DFT results

W2MoAl7Co [Cm] | PET-OMat-S (machine-learned potential) | bulk modulus B: 149 GPa
Rb2Cd2SbBi [P4mm] | PBEsol | bulk modulus B: 21 GPa